DFT results

Crystal, Space group, Method, Result, measured
LiTa3O8, P21/c, r2SCAN, percentage of the positive CTE contribution offset by negative-Grüneisen modes at 300 K (r2SCAN) 0.00 %; direction-averaged CLTE at 300 K (full QHA with r2SCAN) 8.9 ppm/K; r2SCAN thermoelastic relaxation strength Δ at 300 K 8.37 parts per thousand, -
Hf3RhO, Cmcm, r2SCAN, "percentage of the positive CTE contribution offset by negative-Grüneisen modes at 300 K (r2SCAN) 0.00 %; direction-averaged CLTE at 300 K (full QHA with r2SCAN) 9.8 ppm/K; largest principal value of the r²SCAN thermal expansion tensor at 300 K 16.2 ppm/K; minimum eigenvalue of the thermal expansion tensor at T = 300 K calculated with r2SCAN 1.1 ppm/K; coefficient of linear thermal expansion α along the lowest-expansion axis (300 K, r²SCAN) 1.1 ppm/K", -
CaAs2O6, P-31m, r2SCAN, percentage of the positive CTE contribution offset by negative-Grüneisen modes at 300 K (r2SCAN) 2 %; direction-averaged CLTE at 300 K (full QHA with r2SCAN) 6.2 ppm/K, -
LaTi4S8, R-3m, r2SCAN, percentage of the positive CTE contribution offset by negative-Grüneisen modes at 300 K (r2SCAN) 3 %; direction-averaged CLTE at 300 K (full QHA with r2SCAN) 11.4 ppm/K, -
Hf8C5, R-3m, r2SCAN, percentage of the positive CTE contribution offset by negative-Grüneisen modes at 300 K (r2SCAN) 0.00 %; direction-averaged CLTE at 300 K (full QHA with r2SCAN) 5.1 ppm/K, -
Ag2SiSe3, P2_1/c, r2SCAN, "percentage of the positive CTE contribution offset by negative-Grüneisen modes at 300 K (r2SCAN) 2 %; direction-averaged CLTE at 300 K (full QHA with r2SCAN) 18.1 ppm/K; largest principal value of the r²SCAN thermal expansion tensor at 300 K 23.5 ppm/K; minimum eigenvalue of the thermal expansion tensor at T = 300 K calculated with r2SCAN 8.9 ppm/K; coefficient of linear thermal expansion α along the lowest-expansion axis (300 K, r²SCAN) 8.9 ppm/K", -
B2 nickel monoaluminide, -, r2SCAN, percentage of the positive CTE contribution offset by negative-Grüneisen modes at 300 K (r2SCAN) 0.00 %; direction-averaged CLTE at 300 K (full QHA with r2SCAN) 12.0 ppm/K; per-kelvin thermal expansion mismatch stress on a silicon wafer (using the r2SCAN expansivity) 2.71 MPa/K, linear thermal expansion coefficient = 15.1 10⁻⁶/K (B2 (CsCl type))
InSCl, P21/c, r²SCAN+rVV10, percentage of the positive CTE contribution offset by negative-Grüneisen modes at 300 K (r2SCAN) 0.00 %, -
Sc2CuGa8, P4/mmm, r2SCAN, percentage of the positive CTE contribution offset by negative-Grüneisen modes at 300 K (r2SCAN) 0.00 %; direction-averaged CLTE at 300 K (full QHA with r2SCAN) 20.0 ppm/K; product of the modulus of elasticity E and the squared mean coefficient of linear thermal expansion at 300 K from r²SCAN 31.2 J/(m³ K²), -
Cs2Li2TiO4, P-1, r2SCAN, percentage of the positive CTE contribution offset by negative-Grüneisen modes at 300 K (r2SCAN) 0.00 %; product of the modulus of elasticity E and the squared mean coefficient of linear thermal expansion at 300 K from r²SCAN 22.2 J/(m³ K²), -
TiFeSb, F-43m, r2SCAN, percentage of the positive CTE contribution offset by negative-Grüneisen modes at 300 K (r2SCAN) 0.00 %; direction-averaged CLTE at 300 K (full QHA with r2SCAN) 10.5 ppm/K, -
YZrFe4, F-43m, r2SCAN, percentage of the positive CTE contribution offset by negative-Grüneisen modes at 300 K (r2SCAN) 0.00 %; direction-averaged CLTE at 300 K (full QHA with r2SCAN) 9.7 ppm/K, -
Sc2ZrTe4, C2/m, r2SCAN, percentage of the positive CTE contribution offset by negative-Grüneisen modes at 300 K (r2SCAN) 0.00 %; direction-averaged CLTE at 300 K (full QHA with r2SCAN) 12.4 ppm/K, -
Zr4InC2, Cmcm, r2SCAN, percentage of the positive CTE contribution offset by negative-Grüneisen modes at 300 K (r2SCAN) 0.00 %; direction-averaged CLTE at 300 K (full QHA with r2SCAN) 7.1 ppm/K, -
Mn3Co20B6, Fm-3m, r2SCAN, percentage of the positive CTE contribution offset by negative-Grüneisen modes at 300 K (r2SCAN) 0.00 %; direction-averaged CLTE at 300 K (full QHA with r2SCAN) 13.8 ppm/K; per-kelvin thermal expansion mismatch stress on a silicon wafer (using the r2SCAN expansivity) 3.91 MPa/K, -
two-layer pseudowollastonite (CaSiO3), C2/c, r2SCAN, percentage of the positive CTE contribution offset by negative-Grüneisen modes at 300 K (r2SCAN) 0.00 %; direction-averaged CLTE at 300 K (full QHA with r2SCAN) 14.0 ppm/K; product of the modulus of elasticity E and the squared mean coefficient of linear thermal expansion at 300 K from r²SCAN 21.3 J/(m³ K²), "linear thermal expansion coefficient = 11.2 10⁻⁶/K (α, 298 to 973 K)"
Co (cobalt metal), Fm-3m, r2SCAN, percentage of the positive CTE contribution offset by negative-Grüneisen modes at 300 K (r2SCAN) 0.00 %; direction-averaged CLTE at 300 K (full QHA with r2SCAN) 8.9 ppm/K, "linear thermal expansion coefficient = 12.3 10⁻⁶/K (β (fcc), polycrystal, 293 K, β-phase retained at room temperature)"
Ca2PrSi4, Immm, r2SCAN, percentage of the positive CTE contribution offset by negative-Grüneisen modes at 300 K (r2SCAN) 0.00 %; direction-averaged CLTE at 300 K (full QHA with r2SCAN) 14.3 ppm/K, -
ThCo2Ni3, Cmmm, r2SCAN, percentage of the positive CTE contribution offset by negative-Grüneisen modes at 300 K (r2SCAN) 0.00 %; direction-averaged CLTE at 300 K (full QHA with r2SCAN) 14.9 ppm/K, -
La2Al2Si3, C2/m, r2SCAN, percentage of the positive CTE contribution offset by negative-Grüneisen modes at 300 K (r2SCAN) 0.00 %; direction-averaged CLTE at 300 K (full QHA with r2SCAN) 10.7 ppm/K, -
wolframite-type scandium orthoniobate, -, r2SCAN, percentage of the positive CTE contribution offset by negative-Grüneisen modes at 300 K (r2SCAN) 9 %; direction-averaged CLTE at 300 K (full QHA with r2SCAN) 4.2 ppm/K; average αK_T from 300 to 1000 K calculated with r²SCAN 2.87 MPa/K, -
La2Al2Sn3, C2/m, r2SCAN, percentage of the positive CTE contribution offset by negative-Grüneisen modes at 300 K (r2SCAN) 1 %; direction-averaged CLTE at 300 K (full QHA with r2SCAN) 13.4 ppm/K, -
L12 TaRh3, Pm-3m, r2SCAN, percentage of the positive CTE contribution offset by negative-Grüneisen modes at 300 K (r2SCAN) 0.00 %; direction-averaged CLTE at 300 K (full QHA with r2SCAN) 7.8 ppm/K, -
Y9Al5S21, R3, r2SCAN, percentage of the positive CTE contribution offset by negative-Grüneisen modes at 300 K (r2SCAN) 0.00 %; direction-averaged CLTE at 300 K (full QHA with r2SCAN) 10.7 ppm/K, -
B3 beryllium telluride, -, r2SCAN, percentage of the positive CTE contribution offset by negative-Grüneisen modes at 300 K (r2SCAN) 0.00 %; direction-averaged CLTE at 300 K (full QHA with r2SCAN) 8.6 ppm/K, "linear thermal expansion coefficient = 7.66 10⁻⁶/K (zinc blende, 300 K)"
FeCo3, Fm-3m, r2SCAN, percentage of the positive CTE contribution offset by negative-Grüneisen modes at 300 K (r2SCAN) 0.00 %; direction-averaged CLTE at 300 K (full QHA with r2SCAN) 9.0 ppm/K, -
Sc2HgN, Cmcm, r2SCAN, percentage of the positive CTE contribution offset by negative-Grüneisen modes at 300 K (r2SCAN) 0.00 %; direction-averaged CLTE at 300 K (full QHA with r2SCAN) 11.4 ppm/K, -
Zr2Mo2C3, C2/m, r2SCAN, percentage of the positive CTE contribution offset by negative-Grüneisen modes at 300 K (r2SCAN) 0.00 %; direction-averaged CLTE at 300 K (full QHA with r2SCAN) 5.3 ppm/K, -
CaScO(BO3), Pnma, r2SCAN, percentage of the positive CTE contribution offset by negative-Grüneisen modes at 300 K (r2SCAN) 2 %; direction-averaged CLTE at 300 K (full QHA with r2SCAN) 10.2 ppm/K, -
Sc4Se3S, Cmmm, r2SCAN, percentage of the positive CTE contribution offset by negative-Grüneisen modes at 300 K (r2SCAN) 0.00 %; direction-averaged CLTE at 300 K (full QHA with r2SCAN) 13.1 ppm/K; r2SCAN mismatch in average coefficient of linear thermal expansion at 300 K against a target of 21 × 10⁻⁶/K 8.7 ppm/K, -
SmPdSb2, P4/nmm, r2SCAN, percentage of the positive CTE contribution offset by negative-Grüneisen modes at 300 K (r2SCAN) 0.00 %; direction-averaged CLTE at 300 K (full QHA with r2SCAN) 16.0 ppm/K, -
Li4Ca3Si2N6, C2/m, r2SCAN, percentage of the positive CTE contribution offset by negative-Grüneisen modes at 300 K (r2SCAN) 0.00 %; direction-averaged CLTE at 300 K (full QHA with r2SCAN) 12.8 ppm/K; r2SCAN thermoelastic relaxation strength Δ at 300 K 15.58 parts per thousand, -